DFT results

PET-OMat-S (machine-learned potential) gives YScAl2N4 in R3m (remark: without LO-TO splitting) a highest zone-center phonon of 687 cm-1.
SevenNet-0 (machine-learned potential) predicts that V5W4Ru in P4/mmm (remark: without LO-TO splitting) has a highest zone-center phonon of 251 cm-1.